First-principles data

formula; symmetry; method; ΔE_f [eV atom⁻¹]
TaMoIr10 intermetallic; C2/m; r2SCAN-L; -0.32